1. TaNb₂N₄ [#123], wavelength: 633, thickness: 10: GGA-PBEsol minimum ħω_p over polarizations 7.18 eV, ratio of the second-largest to the largest principal plasma energy 0.96, reflectance R at λ = 633 nm 45 %, negative of the ratio of the real to the imaginary part of the permittivity at 633 nm 0.00, CIE L* 78, CIELAB a* -10
2. Pd2PtAl6 [Immm]: r²SCAN minimum ħω_p over polarizations 6.85 eV, ratio of the second-largest to the largest principal plasma energy 0.95, solar absorptivity of a planar surface 16 %, visible light transmittance of a film 10 nm thick 57 %, negative of the ratio of the real to the imaginary part of the permittivity at 532 nm 3.66, reflectance R at λ = 532 nm 85 %
3. Mg₃Zr₄N₇ [#139], wavelength: 1064, thickness: 10: GGA-PBEsol minimum ħω_p over polarizations 2.06 eV, ratio of the second-largest to the largest principal plasma energy 1, width of the transparency window above the lowest plasmon 0.08 eV, reflectance R at λ = 1064 nm 61 %, negative of the ratio of the real to the imaginary part of the permittivity at 1064 nm 1.45, CIE L* 54
4. Sr₃Bi₂Br₂ [#129]: r2SCAN+rVV10 minimum ħω_p over polarizations 0.10 eV, ratio of the second-largest to the largest principal plasma energy 1, solar absorptivity of a planar surface 60 %, visible light transmittance of a film 200 nm thick 1 %, negative of the ratio of the real to the imaginary part of the permittivity at 555 nm 0.00, reflectance R at λ = 555 nm 23 %
5. BaTeF [#129]: r²SCAN minimum ħω_p over polarizations 0.04 eV, ratio of the second-largest to the largest principal plasma energy 1, solar absorptivity of a planar surface 36 %, visible light transmittance of a film 10 nm thick 94 %, negative of the ratio of the real to the imaginary part of the permittivity at 633 nm 6.24, reflectance R at λ = 633 nm 68 %
6. Mg₁₃GeO₁₂ [#129]: r²SCAN minimum ħω_p over polarizations 0.01 eV, ratio of the second-largest to the largest principal plasma energy 1, solar absorptivity of a planar surface 56 %, visible light transmittance of a film 200 nm thick 2 %, negative of the ratio of the real to the imaginary part of the permittivity at 555 nm 0.00, reflectance R at λ = 555 nm 29 %
7. Li6Cu2ZnGe3 [Imm2]: r2SCAN+rVV10 minimum ħω_p over polarizations 5.51 eV, ratio of the second-largest to the largest principal plasma energy 0.97, solar absorptivity of a planar surface 37 %
8. Ba₃LaZr₂Ti₂N₈ [#8]: r2SCAN+rVV10 minimum ħω_p over polarizations 1.93 eV, ratio of the second-largest to the largest principal plasma energy 0.99, solar absorptivity of a planar surface 76 %, visible light transmittance of a film 10 nm thick 76 %, negative of the ratio of the real to the imaginary part of the permittivity at 1550 nm 0.98, reflectance R at λ = 1550 nm 48 %
9. KSr₃Ta₄O₁₂ [#123]: r²SCAN minimum ħω_p over polarizations 4.50 eV, ratio of the second-largest to the largest principal plasma energy 1, solar absorptivity of a planar surface 36 %, visible light transmittance of a film 10 nm thick 97 %, negative of the ratio of the real to the imaginary part of the permittivity at 633 nm 3.94, reflectance R at λ = 633 nm 78 %
10. Pa2Fe3Co [Cmcm], wavelength: 633, thickness: 10: r²SCAN minimum ħω_p over polarizations 1.60 eV, ratio of the second-largest to the largest principal plasma energy 0.83, reflectance R at λ = 633 nm 62 %, negative of the ratio of the real to the imaginary part of the permittivity at 633 nm 0.00, CIE L* 83, CIELAB a* -1
11. Li₃Ti₄O₈ [#8]: r²SCAN minimum ħω_p over polarizations 0.79 eV, ratio of the second-largest to the largest principal plasma energy 0.56, solar absorptivity of a planar surface 61 %, visible light transmittance of a film 200 nm thick 1 %, negative of the ratio of the real to the imaginary part of the permittivity at 555 nm 0.00, reflectance R at λ = 555 nm 35 %
12. Sc₃O₄ [#227]: r²SCAN minimum ħω_p over polarizations 2.84 eV, ratio of the second-largest to the largest principal plasma energy 1, solar absorptivity of a planar surface 62 %, visible light transmittance of a film 10 nm thick 96 %, negative of the ratio of the real to the imaginary part of the permittivity at 633 nm 0.03, reflectance R at λ = 633 nm 19 %
13. BSb₃N [#150], wavelength: 633, thickness: 10: GGA-PBEsol minimum ħω_p over polarizations 0.05 eV, ratio of the second-largest to the largest principal plasma energy 1, width of the transparency window above the lowest plasmon 0.00 eV, reflectance R at λ = 633 nm 85 %, negative of the ratio of the real to the imaginary part of the permittivity at 633 nm 2.04, CIE L* 92
14. LiSc₃O₃N [#221]: r²SCAN minimum ħω_p over polarizations 4.44 eV, ratio of the second-largest to the largest principal plasma energy 1, solar absorptivity of a planar surface 47 %, visible light transmittance of a film 10 nm thick 91 %, negative of the ratio of the real to the imaginary part of the permittivity at 633 nm 0.77, reflectance R at λ = 633 nm 43 %
15. Sc₃ZrTiN₅ [#160]: r²SCAN minimum ħω_p over polarizations 3.36 eV, ratio of the second-largest to the largest principal plasma energy 1, solar absorptivity of a planar surface 47 %, visible light transmittance of a film 200 nm thick 4 %, negative of the ratio of the real to the imaginary part of the permittivity at 555 nm 0.00, reflectance R at λ = 555 nm 12 %
16. LaHfN₂ [#227]: r²SCAN minimum ħω_p over polarizations 4.75 eV, ratio of the second-largest to the largest principal plasma energy 1, solar absorptivity of a planar surface 41 %, visible light transmittance of a film 10 nm thick 87 %, negative of the ratio of the real to the imaginary part of the permittivity at 633 nm 1.65, reflectance R at λ = 633 nm 62 %